Calculated properties

Q: What does HSE06 on r2SCAN geometries give for an O atom (bonded to 4 In; 3.50 Å from the defect) at an O vacancy (charge +2; the missing O was bonded to 3 In; nearest metals In at 2.1 Å, In at 2.2 Å, In at 2.6 Å, In at 2.7 Å and Zn at 3.6 Å) in amorphous phase of In-Ga-Zn-O with 3:1:2 cation stoichiometry (remark: such values missed their lab check; a learned potential made the glass)?
A: The nuclear quadrupole coupling constant C_Q of ¹⁷O is -2.65 MHz.

Q: What does r2SCAN ΔSCF on r2SCAN+rVV10 geometries give for a surface C atom (bonded to 3 H, and to C of the adsorbate; 1.7 Å below the adsorbate-free surface's top heavy atom) beside reacted acetic acid (turned into C3H7O2 (with CH3 from the slab, on Si)) on amorphous SiO₂ with 4.1 Si-CH₃ groups/nm² (areal coverage of 0.69 per square nanometer) (remark: its lab check passed, but had no case like this; one small patch, and a learned potential made the glass; other products may be lower)?
A: The C 1s XPS peak position on a binding-energy scale zeroed at the adsorbate-free surface's vacuum level and calibrated with one measured line is 289.36 eV.

Task: estimate the DLPNO-CCSD(T)/CBS//B3LYP-D4 plus ωB97M-V/SMD solvation result for the aqueous cleavage of the Si-B bond of Si(OH)3-BH3⁻ (a cluster model of boron-doped silicon) by HF2⁻ (3 extra explicit H2O, [etchant] = 1 M, direct route, no adduct) (remark: this method missed its lab check; continuum solvation is poor at so high a charge).
Answer: overall free-energy barrier ΔG‡ (25 °C, largest climb from the reactants or any earlier minimum) 110.9 kJ mol⁻¹ and log10 of the Eyring rate constant per bond (s⁻¹) at 25 °C and 1 M etchant -6.6

Q: What does r²SCAN give for substitutional Au on the Sn site (Au_Sn) in tetragonal rutile SnO₂ (charge state +1)?
A: The off-centre shift of gold relative to the lattice site is 0.00 Å.

Task: estimate the RPBE ΔSCF on r2SCAN+rVV10 geometries result for a Si atom (in Br3Si; bonded to 3 Br, and to Si of the surface) of reacted SiBr4 (split into Br3Si (on Ni and Si) and Br (on Si)) on bare (010) surface of NiSi (space group Pnma, b < a and b < c) (areal coverage of 0.89 per square nanometer) (remark: its lab check passed, but had no case like this; the thin slab distorts; the surface is metastable, as it has a lower form; other products may be lower).
Answer: silicon 2p3/2 electron binding energy below the Fermi level after calibration against a single experimental peak 101.61 eV and Si 2p3/2 core-level shift with respect to the substrate line 1.93 eV

Q: What does r2SCAN+rVV10 give for vacancy-compensated Lu-doped Pca2₁ ZrO₂, Lu on 6.25% of cation sites and vacancies on 1.56% of O sites (zero stress, one Zr₃₀Lu₂O₆₃ special quasirandom structure (SQS)) (remark: not checked against measurements)?
A: The BH is 209 GPa and the Hill-averaged shear modulus is 101 GPa.

Q: What does r²SCAN give for oxygen vacancy in low-density amorphous InGaZnO₄ (5.53 g/cm³) (O-site average, CN(O–In) = 4) (remark: a learned potential made the glass; not checked against measurements)?
A: The energy relative to the average O site, charge +2 is -0.09 eV.

Q: What does HSE06 on r2SCAN geometries give for an O atom (bonded to 1 In and 3 Zn; 3.08 Å from the defect) at interstitial H (charge +1; as a hydroxyl; nearest metals Zn at 2.4 Å, Ga at 2.5 Å, In at 2.6 Å, In at 2.7 Å and In at 2.7 Å) in amorphous In-Ga-Zn oxide (In:Ga:Zn = 2:1:1) (remark: such values missed their lab check; a learned potential made the glass)?
A: The nuclear quadrupole coupling constant C_Q of ¹⁷O is -3.02 MHz.

Task: estimate the one-shot HSE06 on r2SCAN+rVV10 orbitals and geometries result for a substrate-free HfO₂ film 4 cation layers thick, cut parallel to the (001) plane of the tetragonal P42/nmc crystal (Miller indices based on a 3.6 × 3.6 × 5.2 Å unit cell, relaxed in-plane lattice constants, areas taken before relaxation, unpassivated) (remark: not checked against measurements).
Answer: energy of the parent bulk crystal relative to the bulk monoclinic (P21/c) phase 155.5 meV per cation

Q: What does RPBE + defect scattering theory give for a substitutional Re atom (Re_Au) in Au (space group Fm-3m, No. 225) (remark: it's magnetic in only some functionals)?
A: The residual resistivity per atomic percent in the dilute limit is 11.5 μΩ cm per at.%.

Q: What does ωB97M-V with measured sublimation enthalpies and rev-vdW-DF2's formation energy of the solid give for the net reaction CoH(PF₃)₄(g) + AlH(CH₃)₂(g) = CoAl(s) + 4PF₃(g) + 2CH₄(g) (remark: this method missed its lab check)?
A: The change in enthalpy on reaction, ΔH, at 298 K is -1.92 eV.

Q: What does PBEsol ΔSCF on r2SCAN+rVV10 geometries give for a C atom (in C2H6N; bonded to 3 H and N; one of 2 alike) of the adsorbed product of the step Si-H* + HfCp(NMe2)3 → Si-NMe2* + HfH(C5H5)(NMe2)2 on H-terminated Si(100)-(2×1) (one H per dimer atom) (areal coverage of 0.85 per square nanometer) (remark: not checked against measurements; the product may have lower forms)?
A: The XPS C 1s chemical shift referenced to C bonded to 3 H and one N in gaseous tris(dimethylamido)cyclopentadienylhafnium is -0.66 eV.

Task: estimate the r2SCAN+rVV10 result for Hf₀.₅Zr₀.₅O₂ with the monoclinic P21/c structure, Sr acceptors on 3.12% of the cation sublattice, O-site vacancies (1.56%) providing charge compensation (Zr₁₆Hf₁₅SrO₆₃ SQS supercell, one configuration, matched to the polar phase's (111) plane at -1% biaxial strain, own lowest-energy orientation) (remark: the monoclinic phase is strongly distorted).
Answer: effective coordination number of Sr 6.2, average first-shell bond length of Sr 2.416 Å, effective coordination number of Hf 6.2, average first-shell bond length of Hf 2.107 Å, effective coordination number of Zr 6.2 and average first-shell bond length of Zr 2.130 Å

Q: What does r2SCAN+rVV10//rev-vdW-DF2 give for the formation of SiCl₂* and OH* from SiCl₂OH* on (10-11)-oriented hexagonal MoSi₂ with a terminating Si layer (remark: the same calculation in rev-vdW-DF2 missed its lab check)?
A: The barrier height from the adsorbed reactant to the transition state is 0.20 eV.

Task: estimate the LAK on r2SCAN geometries result for GaN (P63mc) with Sn on 6.25% of the Ga sites (2.7×10²¹ cm⁻³) (periodic array of neutral dopants, at the undoped r2SCAN lattice, no spin-orbit coupling) (remark: the same calculation in HSE06 missed its lab check).
Answer: Burstein–Moss shift ΔEBM (undoped host, rigid bands, same electron concentration) 2.174 eV, rigid-band electron optical effective mass of the undoped host at equal carrier density 0.626 m_0 and unscreened free-carrier plasma energy from rigid filling of the undoped host's conduction bands to the same electron concentration 2.46 eV

Q: What does r²SCAN give for Y on Al's site next to a vacancy of Al in wurtzite AlN (space group P63mc) (net spin 2 μB at charge +1 and 3 μB at charge 0, in a metastable form at charge +1) (remark: the same atoms are lower as another defect; may be a broken-symmetry spin state; the spin is unsure)?
A: The configuration coordinate displacement ΔQ for the +1/0 transition is 1.64 amu^½ Å and the largest atomic displacement between the +1 and 0 charge states is 0.18 Å.

Q: What does B2GP-PLYP-D3(BJ)//ωB97X-D3(BJ) give for electron-impact ion-pair formation from gas-phase CH₂I₂ giving CHI₂⁺ and H⁻ (remark: not checked against measurements)?
A: The thermochemical reaction threshold ΔE(0 K) is 11.19 eV.

Task: estimate the PBEsol ΔSCF on HSE06 geometries result for a Si atom (bonded to 3 O at 1.62 to 1.64 Å and 1 Si at 2.41 Å; 1.2 Å from the defect's centre; 2.6 Å into the amorphous SiO2 from the interface) at an O vacancy (charge 0; 3.4 Å into the amorphous SiO2 from the interface) in a stack of SiO2 on Si(110) (remark: atoms' shifts narrowly missed their lab check; one small model of the interface; the frozen core made Si's shifts 12% too large in test molecules).
Answer: ΔBE (Si 2p, same atom, with defect minus without) -0.50 eV, initial-state component of the Si 2p CLS vs. the same atom in the defect-free cell -0.10 eV and final-state (screening) contribution to the Si 2p binding energy shift relative to the same atom in the defect-free structure -0.40 eV

Q: What does B2GP-PLYP-D3(BJ)//ωB97X-D3(BJ) give for the gas-phase dissociative electron attachment e⁻ + InMe2(NSi2H6) → InMe(NSi2H6) + CH3⁻ (remark: not checked against measurements)?
A: The thermochemical reaction threshold ΔE(0 K) is 2.69 eV.

Q: What does r²SCAN give for lanthanum-doped wurtzite Al₀.₇₅Sc₀.₂₅N (16.7% of cation sites) (-2% biaxially strained (0001) film, disorder represented by a single Al₂₈Sc₁₂La₈N₄₈ SQS, concerted polarization flip through the flat-layered hexagonal structure) (remark: not checked against measurements)?
A: The ferroelectric switching energy barrier is 377.8 meV per formula unit, the energy of the switched state relative to the initial state, with the dopant sites unchanged is -7.7 meV per formula unit and the switched charge density along c divided by two (Ps) is 114.4 μC/cm².

Task: estimate the r2SCAN+rVV10 result for monoclinic (P21/c) HfO2 with Al on 6.25% of the cation sites, Sc on 6.25% of the cation sites and compensating vacancies on 3.12% of the O sites (stress-free, one quasi-random Hf28Al2Sc2O62 cell).
Answer: Z*(Al), mean 3.23 e, Z*(Hf), mean 5.06 e, Z*(Sc), mean 3.92 e and Z*(O), mean -2.52 e

Q: What does harmonic transition-state theory on RPBE//rev-vdW-DF2 give for the reaction Ru(cod)* + O* → Ru(cyclo[CCH2CH2CHCHCH2CH2CH])* + OH* on Ru(0001) (cod: 1,5-cyclooctadiene)?
A: The log10(kf/s⁻¹) at 200 °C, per site at unit coverages is 0.4, the log10(kf/s⁻¹) at 300 °C, per site at unit coverages is 2.6, the log10(kf/s⁻¹) at 400 °C, per site at unit coverages is 4.1 and the log10(k_rev/s⁻¹) at 300 °C, per site at unit coverages is 7.4.

Q: What does r2SCAN+rVV10 give for benzotriazole adsorbed on clean (100) surface of TiN (A = 1.16 nm² per cell) (remark: not checked against measurements)?
A: The molecular ΔE_ads (negative for binding) is -1.65 eV.

Task: estimate the PBEsol + defect scattering theory result for substitutional Ta on the Al site (Ta_Al) in CuAl₂ (space group I4/mcm, No. 140) (remark: not checked against measurements).
Answer: direction-averaged residual resistivity per atomic percent in the dilute limit 13.4 μΩ cm per at.%

Task: estimate the harmonic transition-state theory on rev-vdW-DF2 result for decomposition of adsorbed NH₂NH to adsorbed NH₂ and adsorbed NH on the Rh(111) surface (remark: this method missed its lab check on barriers).
Answer: log10 of the forward rate constant in s⁻¹ at 200 °C 7.0, log10 of the forward rate constant in s⁻¹ at 300 °C 8.2, log10 of the forward rate constant in s⁻¹ at 400 °C 9.0 and log10(k_rev/s⁻¹) at 300 °C, per site at unit coverages -3.1

Q: What does HSE06 on r2SCAN+rVV10 geometries give for gadolinium-doped wurtzite Ga₀.₇₅Sc₀.₂₅N (16.7% of cation sites) (zero stress, one Ga₂₈Sc₁₂Gd₈N₄₈ SQS supercell, coherent switching path through the planar layered-hexagonal structure) (remark: 4f levels left out)?
A: The calculated band-gap energy (at the transition state) is 2.3 eV.

Q: What does HSE06 on r2SCAN geometries give for InAs (F-43m) with Cd on 3.12% of the In sites (5.6×10²⁰ cm⁻³) (periodic array of neutral dopants, at the undoped r2SCAN+rVV10 lattice, no spin-orbit coupling) (remark: not checked against measurements)?
A: The Fermi energy below the valence band edge for jellium doping of the pure host to the same hole density is 0.193 eV.

Q: What does ωB97M-V//ωB97X-D3(BJ) give for the reaction LuCl₃(g) + e⁻ → LuCl₂(g) + Cl⁻(g) (remark: not checked against measurements)?
A: The thermochemical reaction threshold ΔE(0 K) is 1.64 eV.

Q: What does HSE06 on r2SCAN geometries give for an In atom (bonded to 6 O; 3.62 Å from the defect) at an O vacancy holding one H (charge -1; as H on metal; the missing O was bonded to 3 In and 1 Ga; nearest metals Ga at 1.4 Å, In at 2.0 Å, In at 2.5 Å, In at 3.6 Å and Ga at 3.9 Å) in amorphous phase of In-Ga-Zn-O with 3:1:1 cation stoichiometry (remark: such values missed their lab check, which had only other elements; a learned potential made the glass; metals trap two of the electrons, and in HSE06 such forms are almost never as stable as charge +1)?
A: The C_Q(¹¹⁵In) is -118 MHz.

Q: What does r²SCAN give for one O atom captured by the Ti monovacancy in TiSi (space group Pnma, No. 62) (O coordinated by 1 Si and 2 Ti, vacancy formation energy included, O from H₂O releasing H₂, removed Ti referenced to elemental Ti) (remark: not checked against measurements)?
A: The energy of solution ΔE_sol (ZPE not included) is 3.59 eV and the zero-point-corrected energy of solution ΔE_sol is 3.36 eV.

Q: What does r2SCAN+rVV10 give for a single ruthenium adatom on the (100) surface of copper with quarter-monolayer chlorine coverage (remark: not checked against measurements; it may sink or react before it hops; the added element's arrangement is assumed)?
A: The hopping barrier along the easiest diffusion direction is 0.456 eV.

Task: estimate the harmonic transition-state theory on optB88-vdW//rev-vdW-DF2 result for N₂H₄* → NH₂NH* + H* on Mo(110) already carrying 10.7 × 10¹⁴ F adatoms/cm² (in-plane cell area 1.12 nm²) (remark: the same calculation in rev-vdW-DF2 missed its lab check on clean surfaces' barriers; the layer has a lower arrangement that the search missed; the layer rearranges into a higher form than its reference, and a lower one may exist).
Answer: log10 of the forward rate constant in s⁻¹ at 200 °C 2.3, log10 of the forward rate constant in s⁻¹ at 300 °C 4.2, log10 of the forward rate constant in s⁻¹ at 400 °C 5.6 and log10(k_rev/s⁻¹) at 300 °C, per site at unit coverages -2.4